Calculated properties

- Cu2O(100) with 5.6 bridging OH per nm² (a model of copper's native oxide), reaction O-H* + MoCl5 → O-MoCl4* + HCl at a full inhibitor layer of butanethiol (bound by BuSH + OH* → C4H9S* + H2O; 5.6 per nm²), less one molecule per cell,, 1.43 nm² cell, gas at 10 Pa: transition-state theory on rev-vdW-DF2//r²SCAN+rVV10 (remark: not checked against measurements; with estimated vibrations) log10 of the site-normalised net rate (s⁻¹) at 250 °C, parallel reactions not considered -1.8, log10 of the site-normalised net rate (s⁻¹) at 400 °C, parallel reactions not considered -1.7, log10 of the site-normalised net rate (s⁻¹) at 550 °C, parallel reactions not considered -1.5
- amorphous Al₂O₃ surface bearing 7.2 OH groups per nm², reaction O-[C4H12NSi]* + MoCp2H2 → O-MoH(C5H5)2* + [C4H12NSi]H (MoCp2H2 = bis(cyclopentadienyl)dihydridomolybdenum) at a full inhibitor layer of bis(dimethylamino)dimethylsilane (bound by SiMe2(NMe2)2 + H* → SiC4H12N* + C2H7N; 1.8 per nm²), less one molecule per cell,, supercell area 1.11 nm², p_gas = 10 Pa: transition-state theory on optB88-vdW//r²SCAN+rVV10 (remark: not checked against measurements; from a constrained structure, not a true saddle; one patch of a glass that a learned potential made; the slab has a lower form; with estimated vibrations) log10 of the site-normalised net rate (s⁻¹) at 150 °C, parallel reactions not considered -23.6, log10 of the site-normalised net rate (s⁻¹) at 250 °C, parallel reactions not considered -18.3, log10 of the site-normalised net rate (s⁻¹) at 350 °C, parallel reactions not considered -15.6
- amorphous MoO₃ with 4.1 OH/nm² (model of the native oxide on Mo), reaction O-[C6H11]* + HfCl4 → O-HfCl3* + [C6H11]Cl at a full inhibitor layer of 3-hexyne (bound by hexyne + H* → C6H11*; 2.7 per nm²), supercell area 1.46 nm², p_gas = 10 Pa: transition-state theory on r²SCAN+rVV10 (remark: not checked against measurements; from a constrained structure, not a true saddle; its electronic state is in doubt; one patch of a glass that a learned potential made; other bonds change too; with estimated vibrations) log10 of the site-normalised net rate (s⁻¹) at 150 °C, parallel reactions not considered 4.1, log10 of the site-normalised net rate (s⁻¹) at 250 °C, parallel reactions not considered 3.8, log10 of the site-normalised net rate (s⁻¹) at 350 °C, parallel reactions not considered 3.3
- bare Co(0001), reaction Zr(NMe2)4 → Zr(NMe2)3* + NMe2* (Zr(NMe2)4 = tetrakis(dimethylamido)zirconium), 0.84 nm² cell, gas at 10 Pa: transition-state theory on rev-vdW-DF2//r²SCAN+rVV10 (remark: this method missed its lab check on sticking probabilities; crowded by its periodic images; the product can fall back, so it assumes a further step that takes 1 s) log10 of the site-normalised net rate (s⁻¹) at 150 °C, parallel reactions not considered -2.3, log10 of the site-normalised net rate (s⁻¹) at 250 °C, parallel reactions not considered -1.8, log10 of the site-normalised net rate (s⁻¹) at 350 °C, parallel reactions not considered -2.0, log10 of the site-normalised net rate (s⁻¹) at 450 °C, parallel reactions not considered -4.1
- amorphous SiO₂ surface bearing 4.1 OH groups per nm², reaction [C2H3O2]* + Hf(NO3)4 → NO3* + [C2H3O2]Hf(NO3)3 at a full inhibitor layer of acetic acid (bound by AcOH + OH* → C2H3O2* + H2O; 3.4 per nm²), supercell area 1.45 nm², p_gas = 10 Pa: transition-state theory on HSE06-D3(BJ)//r²SCAN+rVV10 (remark: not checked against measurements; an unconfirmed saddle; one patch of a glass that a learned potential made; the slab has a lower form; with estimated vibrations) log10 of the site-normalised net rate (s⁻¹) at 150 °C, parallel reactions not considered -12.3, log10 of the site-normalised net rate (s⁻¹) at 250 °C, parallel reactions not considered -10.7, log10 of the site-normalised net rate (s⁻¹) at 350 °C, parallel reactions not considered -9.5
- amorphous Si₃N₄, surface groups: 4.3 NH₂/nm² + 4.3 NH/nm², reaction N-H* + HfCp(NMe2)3 → N-Hf(C5H5)(NMe2)2* + HNMe2 (HfCp(NMe2)3 = (cyclopentadienyl)tris(dimethylamido)hafnium) at a full inhibitor layer of hexafluoroacetylacetone (enol) (bound by Hhfac + NH2* → C5HO2F6* + NH3; 1.7 per nm²), less one molecule per cell,, supercell area 1.16 nm², p_gas = 10 Pa: transition-state theory on HSE06-D3(BJ)//r²SCAN+rVV10 (remark: not checked against measurements; its edge-sharing tetrahedra may be unusually reactive; one patch of a glass that a learned potential made; the slab has a lower form; with estimated vibrations) log10 of the site-normalised net rate (s⁻¹) at 150 °C, parallel reactions not considered 1.3, log10 of the site-normalised net rate (s⁻¹) at 250 °C, parallel reactions not considered 0.2, log10 of the site-normalised net rate (s⁻¹) at 350 °C, parallel reactions not considered -0.4
- amorphous HfO₂ surface bearing 6.7 OH groups per nm², reaction Hf(NMe2)4 → HfC8H24N4(H)* (in which the surface's O-H bond parts, with what it took from the surface in brackets; Hf(NMe2)4 = tetrakis(dimethylamido)hafnium) at a full inhibitor layer of methanesulfonic acid (bound by MeSO3H + OH* → CH3SO3* + H2O; 4.2 per nm²), supercell area 1.19 nm², p_gas = 10 Pa: transition-state theory on r²SCAN+rVV10 (remark: not checked against measurements; a product has no bond to the surface, and might desorb; one patch of a glass that a learned potential made; other bonds change too; the product can fall back, so it assumes a further step that takes 1 s; with estimated vibrations) log10 of the site-normalised net rate (s⁻¹) at 150 °C, parallel reactions not considered -16.2, log10 of the site-normalised net rate (s⁻¹) at 250 °C, parallel reactions not considered -16.7, log10 of the site-normalised net rate (s⁻¹) at 350 °C, parallel reactions not considered -17.3
- dimerized Si(100)-(2×1) surface saturated with one H atom per dimer atom, reaction Si-H* + PH3 → Si-PH2* + H2, supercell area 1.18 nm², p_gas = 10 Pa: transition-state theory on HSE06-D3(BJ)//r²SCAN+rVV10 (remark: r2SCAN+rVV10 missed its lab check on sticking probabilities; with estimated vibrations) log10 of the site-normalised net rate (s⁻¹) at 150 °C, parallel reactions not considered -20.7, log10 of the site-normalised net rate (s⁻¹) at 250 °C, parallel reactions not considered -16.5, log10 of the site-normalised net rate (s⁻¹) at 350 °C, parallel reactions not considered -13.6, log10 of the site-normalised net rate (s⁻¹) at 450 °C, parallel reactions not considered -11.5
- bare (111) face of copper, reaction RuO4 → RuO3* + O* at a full inhibitor layer of pyridine (bound by pyridine → C5H4N* + ½ H2; 4.7 per nm²), less one molecule per cell,, supercell area 1.48 nm², p_gas = 10 Pa: transition-state theory on rev-vdW-DF2//r²SCAN+rVV10 (remark: not checked against measurements; the product can fall back, so it assumes a further step that takes 1 s; with estimated vibrations) log10 of the site-normalised net rate (s⁻¹) at 150 °C, parallel reactions not considered -3.8, log10 of the site-normalised net rate (s⁻¹) at 250 °C, parallel reactions not considered -2.9, log10 of the site-normalised net rate (s⁻¹) at 350 °C, parallel reactions not considered -2.3
- bare W(110), reaction Hf(OtBu)4 → C16H35HfO4* + H* (by C-H scission; Hf(OtBu)4 = tetrakis(tert-butoxo)hafnium) at a full inhibitor layer of (dimethylamino)trimethylsilane (bound by SiMe3(NMe2) → SiC5H14N* + ½ H2; 2.0 per nm²), less one molecule per cell,, 1.48 nm² cell, gas at 10 Pa: transition-state theory on optB88-vdW//r²SCAN+rVV10 (remark: not checked against measurements; assumes that the H is carried off; with estimated vibrations) log10 of the site-normalised net rate (s⁻¹) at 150 °C, parallel reactions not considered 3.5, log10 of the site-normalised net rate (s⁻¹) at 250 °C, parallel reactions not considered 2.6, log10 of the site-normalised net rate (s⁻¹) at 350 °C, parallel reactions not considered 1.0
- bare TiN(100), reaction [C2H3O2]* + Hf(NMe2)4 → NMe2* + [C2H3O2]Hf(NMe2)3* (Hf(NMe2)4 = tetrakis(dimethylamido)hafnium) at a full inhibitor layer of acetic acid (bound by AcOH → C2H3O2* + ½ H2; 5.6 per nm²), 1.78 nm² cell, gas at 10 Pa: transition-state theory on rev-vdW-DF2//r²SCAN+rVV10 (remark: not checked against measurements; from a constrained structure, not a true saddle; its electronic state is in doubt; the final products' energy is unknown; with estimated vibrations) log10 of the site-normalised net rate (s⁻¹) at 150 °C, parallel reactions not considered -44.8, log10 of the site-normalised net rate (s⁻¹) at 250 °C, parallel reactions not considered -37.7, log10 of the site-normalised net rate (s⁻¹) at 350 °C, parallel reactions not considered -32.8
- bare (110) face of molybdenum, reaction HfCl4 → HfCl3* + Cl* at a full inhibitor layer of pyridine (bound by pyridine → C5H4N* + ½ H2; 4.6 per nm²), supercell area 1.54 nm², p_gas = 10 Pa: transition-state theory on rev-vdW-DF2//r²SCAN+rVV10 (remark: not checked against measurements; other bonds change too; the product can fall back, so it assumes a further step that takes 1 s; with estimated vibrations) log10 of the site-normalised net rate (s⁻¹) at 150 °C, parallel reactions not considered -12.6, log10 of the site-normalised net rate (s⁻¹) at 250 °C, parallel reactions not considered -11.1, log10 of the site-normalised net rate (s⁻¹) at 350 °C, parallel reactions not considered -11.4
- amorphous Ta₂O₅ surface bearing 4.7 OH groups per nm², reaction O-H* + HfCl4 → O-HfCl3* + HCl at a full inhibitor layer of butanethiol (bound by BuSH + OH* → C4H9S* + H2O; 3.1 per nm²), less one molecule per cell,, supercell area 1.27 nm², p_gas = 10 Pa: transition-state theory on optB88-vdW//r²SCAN+rVV10 (remark: not checked against measurements; an unconfirmed saddle; one patch of a glass that a learned potential made; the separated products may be too high; the slab has a lower form; with estimated vibrations) log10 of the site-normalised net rate (s⁻¹) at 150 °C, parallel reactions not considered 3.6, log10 of the site-normalised net rate (s⁻¹) at 250 °C, parallel reactions not considered 4.1, log10 of the site-normalised net rate (s⁻¹) at 350 °C, parallel reactions not considered 4.1
- Si₀.₅Ge₀.₅(100)-(2×1):H (1 H per dimer atom), reaction Ge-H* + PCl3 → Ge-Cl* + PHCl2, supercell area 1.22 nm², p_gas = 10 Pa: transition-state theory on HSE06-D3(BJ)//r²SCAN+rVV10 (remark: r2SCAN+rVV10 missed its lab check on sticking probabilities; a lower path may exist; one random arrangement of the alloy) log10 of the site-normalised net rate (s⁻¹) at 150 °C, parallel reactions not considered -10.2, log10 of the site-normalised net rate (s⁻¹) at 250 °C, parallel reactions not considered -8.2, log10 of the site-normalised net rate (s⁻¹) at 350 °C, parallel reactions not considered -6.8, log10 of the site-normalised net rate (s⁻¹) at 450 °C, parallel reactions not considered -5.8
- bare (0001) face of ruthenium, reaction Ru(EtCp)(dmpd) → C14H19Ru* + H* (by C-H scission; Ru(EtCp)(dmpd) = (2,4-dimethylpentadienyl)(ethylcyclopentadienyl)ruthenium) at a full inhibitor layer of (dimethylamino)trimethylsilane (bound by SiMe3(NMe2) → SiC5H14N* + ½ H2; 1.9 per nm²), supercell area 1.57 nm², p_gas = 10 Pa: transition-state theory on r²SCAN+rVV10 (remark: not checked against measurements; assumes that the H is carried off; the inhibitors move aside, over an unknown barrier; with estimated vibrations) log10 of the site-normalised net rate (s⁻¹) at 150 °C, parallel reactions not considered -3.8, log10 of the site-normalised net rate (s⁻¹) at 250 °C, parallel reactions not considered -3.3, log10 of the site-normalised net rate (s⁻¹) at 350 °C, parallel reactions not considered -2.9
- 4H-SiC(0001) with 1 ML of OH (one atop each surface Si), reaction OH* + BuSH → SBu* + H2O (BuSH = butanethiol), supercell area 0.98 nm², p_gas = 10 Pa: transition-state theory on rev-vdW-DF2//r²SCAN+rVV10 (remark: this method missed its lab check on sticking probabilities; a higher saddle may lie on the way; on the hexagonally stacked one of this polytype's two terraces) log10 of the site-normalised net rate (s⁻¹) at 150 °C, parallel reactions not considered -35.2, log10 of the site-normalised net rate (s⁻¹) at 250 °C, parallel reactions not considered -29.0, log10 of the site-normalised net rate (s⁻¹) at 350 °C, parallel reactions not considered -24.7, log10 of the site-normalised net rate (s⁻¹) at 450 °C, parallel reactions not considered -21.6
- AlN(0001), with NH2 on three in four of the top Al atoms and NH3 on the rest, reaction N-H* + Ru(EtCp)(dmpd) → N-Ru(EtCp)* + Hdmpd (Ru(EtCp)(dmpd) = (2,4-dimethylpentadienyl)(ethylcyclopentadienyl)ruthenium), 1.00 nm² cell, gas at 10 Pa: transition-state theory on rev-vdW-DF2//r²SCAN+rVV10 (remark: this method missed its lab check on sticking probabilities; a higher saddle may lie on the way; crowded by its periodic images; the polar slab has an unscreened field) log10 of the site-normalised net rate (s⁻¹) at 150 °C, parallel reactions not considered -25.4, log10 of the site-normalised net rate (s⁻¹) at 250 °C, parallel reactions not considered -20.7, log10 of the site-normalised net rate (s⁻¹) at 350 °C, parallel reactions not considered -17.6, log10 of the site-normalised net rate (s⁻¹) at 450 °C, parallel reactions not considered -15.3